DFT results

reaction of SiH<sub>3</sub>-Cl with F⁻ in water that breaks the Si–Cl bond, associative pathway, 3 additional explicit waters, etchant concentration 1 mol/L; ωB97M-V/SMD//B3LYP-D4 (remark: this method missed its lab check; rough, as its top isn't a saddle); Gibbs energy barrier at 25 °C (largest rise from the reactants or any minimum reached first) 30.0 kJ/mol; log10 of the Eyring rate per bond in s⁻¹ (25 °C, 1 mol/L of etchant) 7.5
F⁻-induced Si–Si bond scission in the silicon model cluster Si(OH)<sub>3</sub>–SiH<sub>3</sub> in water, associative pathway, 2 additional explicit waters, etchant concentration 1 mol/L; PBE0-D3(BJ)/SMD//B3LYP-D4 (remark: this method missed its lab check; B3LYP-D4 and ωB97M-V disagree, so the saddle may be misplaced); Gibbs energy barrier at 25 °C (largest rise from the reactants or any minimum reached first) 43.7 kJ/mol; log10 of the Eyring rate per bond in s⁻¹ (25 °C, 1 mol/L of etchant) 5.1
aqueous oxidation of the Si-Si bond of Si(OSiH3)2(SiH3)-SiH3 (a cluster model of silicon under its native oxide) by peracetic acid, 3 additional explicit water molecules, 1 M etchant, stepwise oxidation; LC-ωPBE-D3(BJ)/SMD//B3LYP-D4 (remark: this method missed its lab check); Gibbs energy barrier at 25 °C (largest rise from the reactants or any minimum reached first) 106.3 kJ/mol; log10 of the Eyring rate per bond in s⁻¹ (25 °C, 1 mol/L of etchant) -5.8
breaking of the Si-N bond of the SiN_x model cluster Si(NH<sub>2</sub>)<sub>3</sub>-NHSi(NH<sub>2</sub>)<sub>3</sub> by the HF/H<sub>3</sub>O⁺ pair in water, 3 additional explicit water molecules, 1 M preassociated etchant, alternative associative pathway, not the lowest path found; LC-ωPBE-D3(BJ)/SMD//B3LYP-D4 (remark: this method missed its lab check; ωB97M-V's Si-N barriers are far below those from measured etch rates); Gibbs energy barrier at 25 °C (largest rise from the reactants or any minimum reached first) 60.1 kJ/mol
the aqueous cleavage of the Ge-N bond of Ge(OH)3-NHGe(OH)3 (a cluster model of the oxidised surface of a nitride of Ge) by HCl, 3 further explicit waters, etchant at 1 mol/L, its parts already together, associative path; PBE0-D3(BJ)/SMD//B3LYP-D4 (remark: this method missed its lab check); Gibbs energy barrier at 25 °C (largest rise from the reactants or any minimum reached first) 30.8 kJ/mol; log10 of the Eyring rate per bond in s⁻¹ (25 °C, 1 mol/L of preassociated etchant) 7.4
Si nitride Si-N bond cleavage by OH⁻ (Si(NH<sub>2</sub>)<sub>3</sub>-NH<sub>2</sub> cluster, aqueous phase), associative pathway, 3 additional explicit waters, etchant concentration 1 mol/L; r2SCAN-D4/SMD//B3LYP-D4 (remark: this method missed its lab check; ωB97M-V's Si-N barriers are far below those from measured etch rates); Gibbs energy barrier at 25 °C (largest rise from the reactants or any minimum reached first) 66.9 kJ/mol; log10 of the Eyring rate per bond in s⁻¹ (25 °C, 1 mol/L of etchant) 1.1
Si-Si bond cleavage in SiH(OH)<sub>2</sub>-SiH<sub>3</sub> (a cluster model of silicon) by OH⁻ in aqueous solution, associative pathway, 3 additional explicit waters, etchant concentration 1 mol/L; DLPNO-CCSD(T)/CBS//B3LYP-D4 plus ωB97M-V/SMD solvation (remark: this method missed its lab check); Gibbs energy barrier at 25 °C (largest rise from the reactants or any minimum reached first) 43.2 kJ/mol; log10 of the Eyring rate per bond in s⁻¹ (25 °C, 1 mol/L of etchant) 5.2
aqueous cleavage of the Al-O bond of Al(OH)2(H2O)-OSi(OH)3 (a cluster model of a silicate of Al) by oxalic acid, 3 added explicit waters, c(etchant) = 1 mol/L, via initial addition of the new group to the metal; r2SCAN-D4/SMD//B3LYP-D4 (remark: this method missed its lab check; the metal has fewer neighbors than in many solids, so may react far more easily than its film; the metal may hold too few waters; ωB97M-V's barriers on metals are below measured ones; forms with a further bridge, which can be much lower, were left out); Gibbs energy barrier at 25 °C (largest rise from the reactants or any minimum reached first) 55.2 kJ/mol; log10 of the Eyring rate per bond in s⁻¹ (25 °C, 1 mol/L of etchant) 3.1
aqueous cleavage of the Si-O bond of Si(CH2NH2)(OH)2-OSiH3 (a cluster model of a low-k film or a silane's monolayer) by F⁻, 3 additional explicit H₂O, etchant at 1 mol L⁻¹, alternative pathway (associative) rather than the lowest found; ωB97M-V/C-PCM//B3LYP-D4 (remark: this method missed its lab check); Gibbs energy barrier at 25 °C (largest rise from the reactants or any minimum reached first) 49.1 kJ/mol
HF-aided aqueous reaction of water with the SiO<sub>2</sub> model cluster Si(OSiH<sub>3</sub>)<sub>2</sub>F-OSiH<sub>3</sub> that breaks the Si–O bond, associative pathway, 3 additional explicit waters, etchant concentration 1 mol/L; ωB97M-V/SMD//B3LYP-D4 (remark: this method missed its lab check); Gibbs energy barrier at 25 °C (largest rise from the reactants or any minimum reached first) 69.8 kJ/mol; log10 of the Eyring rate per bond in s⁻¹ (25 °C, 1 mol/L of etchant) 0.6; log10 of the second-order Eyring rate constant per bond in L mol⁻¹ s⁻¹ (25 °C, dilute limit) 0.6
Ti–N bond cleavage in Ti(OH)<sub>3</sub>-NHTi(OH)<sub>3</sub> (a cluster model of an oxidized titanium nitride surface) by H<sub>2</sub>SO<sub>4</sub> in aqueous solution, 3 further explicit waters, etchant at 1 mol/L, its parts already together, a second alternative to the lowest path found, a path on which the metal first binds the new group; ωB97M-V/C-PCM//B3LYP-D4 (remark: this method missed its lab check; the metal has fewer neighbors than in many solids, so may react far more easily than its film; the metal may hold too few waters; ωB97M-V's barriers on metals are below measured ones; forms with a further bridge, which can be much lower, were left out); Gibbs energy barrier at 25 °C (largest rise from the reactants or any minimum reached first) 66.9 kJ/mol
aqueous cleavage of the Si-O bond of Si(OH)3-OB(OH)3⁻ (a cluster model of borosilicate glass) by F⁻, associative pathway, 3 additional explicit waters, etchant concentration 1 mol/L; PBE0-D3(BJ)/SMD//B3LYP-D4 (remark: this method missed its lab check; continuum solvation is poor at so high a charge); Gibbs energy barrier at 25 °C (largest rise from the reactants or any minimum reached first) 82.4 kJ/mol; log10 of the Eyring rate per bond in s⁻¹ (25 °C, 1 mol/L of etchant) -1.6
the aqueous cleavage of the Si-O bond of SiF3-OSi(OH)2F (a cluster model of SiO2) by OH⁻, 3 further explicit waters, etchant at 1 mol/L, associative path; r2SCAN-D4/SMD//B3LYP-D4 (remark: this method missed its lab check); Gibbs energy barrier at 25 °C (largest rise from the reactants or any minimum reached first) 58.8 kJ/mol; log10 of the Eyring rate per bond in s⁻¹ (25 °C, 1 mol/L of etchant) 2.5
Si-N cleavage by F⁻(aq) + NH<sub>4</sub>⁺(aq) in Si(NHSiH<sub>3</sub>)<sub>2</sub>(OH)-NHSiH<sub>3</sub> (SiN cluster model), associative route in 1 M pre-associated etchant with 3 extra explicit solvent waters; r2SCAN-D4/SMD//B3LYP-D4 (remark: this method missed its lab check; a lower path may exist; ωB97M-V's Si-N barriers are far below those from measured etch rates); Gibbs energy barrier at 25 °C (largest rise from the reactants or any minimum reached first) 77.3 kJ/mol; log10 of the Eyring rate per bond in s⁻¹ (25 °C, 1 mol/L of preassociated etchant) -0.7
the aqueous cleavage of the Si-N bond of Si(NH2)-NH at a corner of the cage Si4(NH)6, whose other corners bear H (a cluster model of silicon nitride) by acid hydrolysis with H3O⁺, 3 further explicit waters, etchant at 1 mol/L, an alternative to the lowest path found, direct path with no adduct; PBE0-D3(BJ)/SMD//B3LYP-D4 (remark: this method missed its lab check; ωB97M-V's Si-N barriers are far below those from measured etch rates); Gibbs energy barrier at 25 °C (largest rise from the reactants or any minimum reached first) 28.0 kJ/mol
Si(OH)<sub>3</sub>–CH<sub>3</sub> + HF (aqueous Si–C cleavage, low-k organosilicate cluster model), 3 additional explicit H₂O, etchant at 1 mol L⁻¹, alternative pathway (associative) rather than the lowest found; LC-ωPBE-D3(BJ)/SMD//B3LYP-D4 (remark: this method missed its lab check); Gibbs energy barrier at 25 °C (largest rise from the reactants or any minimum reached first) 172.2 kJ/mol
F⁻-induced scission of the Ge-H bond of GeH<sub>2</sub>(GeH<sub>3</sub>)-H (a Ge model cluster) in water, adduct-free direct pathway, 1 M etchant, 3 added explicit waters; LC-ωPBE-D3(BJ)/SMD//B3LYP-D4 (remark: this method missed its lab check; ωB97M-V's barriers for Ge and SiGe are far above those from measured etch rates); Gibbs energy barrier at 25 °C (largest rise from the reactants or any minimum reached first) 180.3 kJ/mol; log10 of the Eyring rate per bond in s⁻¹ (25 °C, 1 mol/L of etchant) -18.8
aqueous oxidation of the Si-Si bond of SiH3-SiH3 (a cluster model of silicon) by H2O2 with H3O⁺, 3 additional explicit water molecules, 1 M preassociated etchant, single-step oxidation; PBE0-D3(BJ)/SMD//B3LYP-D4 (remark: this method missed its lab check); Gibbs energy barrier at 25 °C (largest rise from the reactants or any minimum reached first) 116.4 kJ/mol; log10 of the Eyring rate per bond in s⁻¹ (25 °C, 1 mol/L of preassociated etchant) -7.6
reaction Al(OH)<sub>2</sub>(H<sub>2</sub>O)-OAl(OH)<sub>2</sub>(H<sub>2</sub>O) + HO<sub>2</sub>⁻ (aq, Al-O cleavage, anion O-O bond kept, Al<sub>2</sub>O<sub>3</sub> cluster model), 3 added explicit waters, c(etchant) = 1 mol/L, via initial addition of the new group to the metal; ωB97M-V/C-PCM//B3LYP-D4 (remark: this method missed its lab check; the metal has fewer neighbors than in many solids, so may react far more easily than its film; the metal may hold too few waters; ωB97M-V's barriers on metals are below measured ones; forms with a further bridge, which can be much lower, were left out); Gibbs energy barrier at 25 °C (largest rise from the reactants or any minimum reached first) 55.0 kJ/mol; log10 of the Eyring rate per bond in s⁻¹ (25 °C, 1 mol/L of etchant) 3.1
the aqueous cleavage of the Ge-Sn bond of GeF3-SnH3 (a cluster model of GeSn) by F⁻, 3 further explicit waters, etchant at 1 mol/L, associative path; ωB97M-V/SMD//B3LYP-D4 (remark: this method missed its lab check); Gibbs energy barrier at 25 °C (largest rise from the reactants or any minimum reached first) 117.3 kJ/mol; log10 of the Eyring rate per bond in s⁻¹ (25 °C, 1 mol/L of etchant) -7.7; log10 of the second-order Eyring rate constant per bond in L mol⁻¹ s⁻¹ (25 °C, dilute limit) -7.6
aqueous cleavage of the Si-O bond of Si(OH)2-O in the ring Si(OH)2O(SiH2O) (a cluster model of strained SiO2) by acid hydrolysis with H3O⁺, associative pathway, 3 additional explicit waters, etchant concentration 1 mol/L; r2SCAN-D4/SMD//B3LYP-D4 (remark: this method missed its lab check; probably too high, as the hydronium must stay beside the bond); Gibbs energy barrier at 25 °C (largest rise from the reactants or any minimum reached first) 45.9 kJ/mol; log10 of the Eyring rate per bond in s⁻¹ (25 °C, 1 mol/L of etchant) 4.8
the aqueous cleavage of the Ti-O bond of Ti(OH)3-OTi(OH)3 (a cluster model of TiO2) by F⁻, 3 further explicit waters, etchant at 1 mol/L, an alternative to the lowest path found, a path on which the metal first binds the new group; r2SCAN-D4/SMD//B3LYP-D4 (remark: this method missed its lab check; the metal has fewer neighbors than in many solids, so may react far more easily than its film; the metal may hold too few waters; ωB97M-V's barriers on metals are below measured ones; forms with a further bridge, which can be much lower, were left out); Gibbs energy barrier at 25 °C (largest rise from the reactants or any minimum reached first) 46.8 kJ/mol
the aqueous cleavage of the Si-O bond of Si(OSiH3)2(CH3)-OSiH3 (a cluster model of a low-k organosilicate) by H3PO4, 3 further explicit waters, etchant at 1 mol/L, associative path; ωB97M-V/C-PCM//B3LYP-D4 (remark: this method missed its lab check); Gibbs energy barrier at 25 °C (largest rise from the reactants or any minimum reached first) 95.3 kJ/mol; log10 of the Eyring rate per bond in s⁻¹ (25 °C, 1 mol/L of etchant) -3.9
aqueous cleavage of the Si-F bond of Si(OSiH3)3-F (a cluster model of fluorinated SiO2) by acid hydrolysis with H3O⁺, 3 additional explicit H₂O, etchant at 1 mol L⁻¹, alternative pathway (associative) rather than the lowest found; r2SCAN-D4/SMD//B3LYP-D4 (remark: this method missed its lab check; probably too high, as the hydronium must stay beside the bond); Gibbs energy barrier at 25 °C (largest rise from the reactants or any minimum reached first) 102.6 kJ/mol
aqueous Si-O scission with HF<sub>2</sub>⁻ as the etching species (Si(OH)<sub>2</sub>F-OSi(OH)<sub>3</sub> cluster for SiO<sub>2</sub>), associative pathway, 3 additional explicit waters, etchant concentration 1 mol/L; DLPNO-CCSD(T)/CBS//B3LYP-D4 plus ωB97M-V/SMD solvation (remark: this method missed its lab check); Gibbs energy barrier at 25 °C (largest rise from the reactants or any minimum reached first) 37.5 kJ/mol; log10 of the Eyring rate per bond in s⁻¹ (25 °C, 1 mol/L of etchant) 6.2
aqueous-phase Ge–Ge cleavage reaction of Ge(GeH<sub>3</sub>)<sub>2</sub>(OH)-GeH<sub>3</sub> (a cluster model for Ge) with F⁻, adduct-free direct pathway, 1 M etchant, 3 added explicit waters; r2SCAN-D4/SMD//B3LYP-D4 (remark: this method missed its lab check; ωB97M-V's barriers for Ge and SiGe are far above those from measured etch rates); Gibbs energy barrier at 25 °C (largest rise from the reactants or any minimum reached first) 113.9 kJ/mol; log10 of the Eyring rate per bond in s⁻¹ (25 °C, 1 mol/L of etchant) -7.2
the aqueous cleavage of the Si-Si bond of SiF2-Si on an edge of a ten-atom cage cut from silicon and capped with H, as on a (100) face (a cluster model of silicon) by HF, 3 further explicit waters, etchant at 1 mol/L, associative path; PBE0-D3(BJ)/SMD//B3LYP-D4 (remark: this method missed its lab check; B3LYP-D4 and ωB97M-V disagree, so the saddle may be misplaced); Gibbs energy barrier at 25 °C (largest rise from the reactants or any minimum reached first) 66.5 kJ/mol; log10 of the Eyring rate per bond in s⁻¹ (25 °C, 1 mol/L of etchant) 1.1
Ge–Te bond cleavage in GeH<sub>2</sub>(OH)-TeGeH<sub>3</sub> (a cluster model of GeTe) by HF in aqueous solution, associative pathway, 3 additional explicit waters, etchant concentration 1 mol/L; PBE0-D3(BJ)/SMD//B3LYP-D4 (remark: this method missed its lab check); Gibbs energy barrier at 25 °C (largest rise from the reactants or any minimum reached first) 66.0 kJ/mol; log10 of the Eyring rate per bond in s⁻¹ (25 °C, 1 mol/L of etchant) 1.2
Si(CH<sub>3</sub>)(OH)<sub>2</sub>–OH + H<sub>3</sub>PO<sub>4</sub> (aqueous Si–O cleavage, low-k organosilicate cluster model), associative pathway, 3 additional explicit waters, etchant concentration 1 mol/L; ωB97M-V/C-PCM//B3LYP-D4 (remark: this method missed its lab check); Gibbs energy barrier at 25 °C (largest rise from the reactants or any minimum reached first) 71.3 kJ/mol; log10 of the Eyring rate per bond in s⁻¹ (25 °C, 1 mol/L of etchant) 0.3
hydrolysis of the Ge–F bond of Ge(OH)<sub>3</sub>-F in water, pure water, 3 explicit water molecules added, via the associative pathway; DLPNO-CCSD(T)/CBS//B3LYP-D4 plus ωB97M-V/SMD solvation (remark: this method missed its lab check); Gibbs energy barrier at 25 °C (largest rise from the reactants or any minimum reached first) 49.2 kJ/mol; log10 of the Eyring rate per bond in s⁻¹ (25 °C, in pure water) 4.2
the aqueous cleavage of the Si-N bond of SiH2(NH2)-NHSiH3 (a cluster model of hydrogen-rich nitride or polysilazane) by water (helped by H3PO4), 3 further explicit waters, etchant at 1 mol/L, associative path; LC-ωPBE-D3(BJ)/SMD//B3LYP-D4 (remark: this method missed its lab check; probably overstates the barrier, as another protonated group would leave first; ωB97M-V's Si-N barriers are far below those from measured etch rates); Gibbs energy barrier at 25 °C (largest rise from the reactants or any minimum reached first) 37.1 kJ/mol; log10 of the Eyring rate per bond in s⁻¹ (25 °C, 1 mol/L of etchant) 6.3
aqueous cleavage of the Si-N bond of SiF-NH at a corner of the cage Si4(NH)6, whose other corners bear H (a cluster model of silicon nitride) by acid hydrolysis with H3O⁺, associative pathway, 3 additional explicit waters, etchant concentration 1 mol/L; LC-ωPBE-D3(BJ)/SMD//B3LYP-D4 (remark: this method missed its lab check; ωB97M-V's Si-N barriers are far below those from measured etch rates); Gibbs energy barrier at 25 °C (largest rise from the reactants or any minimum reached first) 18.1 kJ/mol; log10 of the Eyring rate per bond in s⁻¹ (25 °C, 1 mol/L of etchant) 9.6